1. trigonal RbKTa2Te2O12 (P312): HSE06 magnetic moment 0.00 μB/atom
2. tetragonal BaCaPd4Si4 (P4/nmm): r²SCAN magnetic moment 0.00 μB/atom
3. rhombohedral CsCu4P2 (R-3m): r²SCAN magnetic moment 0.00 μB/atom
4. tetragonal Ca2FeO3I (P4/nmm): r2SCAN+rVV10 magnetic moment 0.00 μB/atom
5. tetragonal Y4GaThS4 (I4/m): PBEsol magnetic moment 0.00 μB/atom